Computed values

- reaction IrCp(CO)2* + O* → IrCp(CO)* + CO2* on Ir(211): optB88-vdW//rev-vdW-DF2 (remark: this method puts whole depositions too far uphill; a pose with a barely broken bond is lower) energy change of the surface reaction, each species adsorbed on its own 0.58 eV
- amorphous TiO2 with 4.1 OH per nm², reaction O-H* + Hf(MeCp)2Me2 → O-Hf(MeCp)2Me* + CH4 (Hf(MeCp)2Me2 = dimethylbis(methylcyclopentadienyl)hafnium), 1.46 nm² cell: optB88-vdW//r²SCAN+rVV10 (remark: not checked against measurements; one patch of a glass that a learned potential made) energy change of reaction from isolated reactants to adsorbed products -3.41 eV, overall reaction energy, separated reactants to separated products -3.06 eV, product desorption energy 0.35 eV
- bare (10-10) surface of wurtzite ZnO, ligand transfer O* + PCl3 → O-PCl2* + Cl*, which hands Cl to a top Zn atom (originally bonded to 3 O), A = 1.34 nm² per surface cell: r²SCAN+rVV10 (remark: not checked against measurements) E(product) − E(separated reactants) -2.97 eV
- Nb(cyclo[CCHCHCHCH])* → Nb* + cyclo[CCHCHCHCH]* on Si-terminated NbSi2(10-12): optB88-vdW//rev-vdW-DF2 (remark: this method puts whole depositions too far uphill; the surface itself rearranges) energy change of the surface reaction, each species adsorbed on its own 1.45 eV
- reaction Mo((CH3)3CN)(NH)* → Mo((CH3)3CN)N* + H* on Mo/N-terminated β-Mo2N(001): RPBE//rev-vdW-DF2 (remark: this method puts whole depositions too far uphill; the program warned about an electronic state) energy change of the surface reaction, each species adsorbed on its own 0.53 eV
- adsorbate-free W(110), reaction Br* + H* → HBr (ligand's removal by adsorbed hydrogen; following HBr → Br* + H*), lateral cell area of 1.13 nm²: r²SCAN+rVV10 (remark: not checked against measurements) reaction energy to the separated products 3.29 eV
- H/Si(111) at a coverage of one H on every top-layer Si atom, etch step (*Si)Si(OH)3 + H2O(g) → *SiH + Si(OH)4(g) (H2O breaking the last Si-Si back bond; once the site has reacted with 2 H2O), 1.15 nm² slab model: r²SCAN+rVV10 (remark: not checked against measurements; may include the relief of strain in an etched pit) overall reaction energy (isolated reactants to isolated products) -1.39 eV, reaction energy from separated reactants to adsorbed products -1.84 eV, desorption energy of the gas-phase product 0.45 eV
- clean strained-Si (001) surface (2×1, −1.5% in-plane strain), reaction Al (second layer) + Si (top layer) → Al (top layer) + Si (second layer) (direct exchange between the top two layers; the two bonded atoms swap places directly, with no adatom or vacancy to help), lateral cell area of 2.29 nm²: HSE06-D3(BJ)//r²SCAN+rVV10 (remark: not checked against measurements; its electronic state is in doubt; the reference surface relaxed to a lower form) net energy change on reaction, ΔE -0.44 eV, ΔEr to the product at the lowest-energy site found -0.60 eV